DFT results

Q: What does PBEsol give for NiPdSi (nickel palladium silicide) [#216]?
A: The wavenumber of the lowest-lying optical phonon at the Brillouin zone centre (negative if imaginary) is 226.4 cm^-1.

Q: What does LDA give for δ-WN?
A: The wavenumber of the lowest-lying optical phonon at the Brillouin zone centre (negative if imaginary) is 491.7 cm^-1.

Q: What does MACE-MPA-0 (machine-learned potential) give for Ru3PtVSi5 (ruthenium platinum vanadium silicide) [#99]?
A: The wavenumber of the lowest-lying optical phonon at the Brillouin zone centre (negative if imaginary) is -25.52 cm^-1.

Task: estimate the r2SCAN result for ScCu2 intermetallic [#139].
Answer: wavenumber of the lowest-lying optical phonon at the Brillouin zone centre (negative if imaginary) 160.7 cm^-1

Q: What does PBE give for WMo intermetallic [#65] (+2% biaxial strain in the (100) plane)?
A: The wavenumber of the lowest-lying optical phonon at the Brillouin zone centre (negative if imaginary) is 130.8 cm^-1.

Task: estimate the PBEsol result for CdGeAs2 [#122] (on the lattice of CdSiAs2).
Answer: wavenumber of the lowest-lying optical phonon at the Brillouin zone centre (negative if imaginary) 31.16 cm^-1

Task: estimate the PBEsol result for hcp Cu.
Answer: wavenumber of the lowest-lying optical phonon at the Brillouin zone centre (negative if imaginary) 111.3 cm^-1

Task: estimate the RPBE+D4 result for wurtzite AlN [#186].
Answer: wavenumber of the lowest-lying optical phonon at the Brillouin zone centre (negative if imaginary) 233.6 cm^-1 and mean high-frequency relative permittivity 4.469
In experiments on it, the electronic permittivity is 4.6.

Q: What does GFN1-xTB (tight binding) give for SnSi4C5 [#156]?
A: The wavenumber of the lowest-lying optical phonon at the Brillouin zone centre (negative if imaginary) is 88.06 cm^-1.

Task: estimate the PET-OMat-S (machine-learned potential) result for ThRh2 intermetallic [#194] (at 3 GPa).
Answer: wavenumber of the lowest-lying optical phonon at the Brillouin zone centre (negative if imaginary) 67.90 cm^-1

Q: What does r2SCAN give for Cd4SSe2Te [#156]?
A: The wavenumber of the lowest-lying optical phonon at the Brillouin zone centre (negative if imaginary) is 24.34 cm^-1.

Task: estimate the PET-OMat-S (machine-learned potential) result for TiWO5 [Amm2].
Answer: wavenumber of the lowest-lying optical phonon at the Brillouin zone centre (negative if imaginary) -362.9 cm^-1

Q: What does LDA give for Sn2GeSi5 [#8]?
A: The wavenumber of the lowest-lying optical phonon at the Brillouin zone centre (negative if imaginary) is 68.73 cm^-1.

Task: estimate the MACE-MPA-0 (machine-learned potential) result for Ga4AlBSb6 [#8].
Answer: wavenumber of the lowest-lying optical phonon at the Brillouin zone centre (negative if imaginary) 47.96 cm^-1

Task: estimate the PBEsol result for ZrGeO4 [#65] (+3% uniaxial strain along [100]).
Answer: wavenumber of the lowest-lying optical phonon at the Brillouin zone centre (negative if imaginary) 142.8 cm^-1

Q: What does PBEsol give for TiAu2 intermetallic [#139] (+0.8% biaxial strain in the (001) plane)?
A: The wavenumber of the lowest-lying optical phonon at the Brillouin zone centre (negative if imaginary) is 117.1 cm^-1.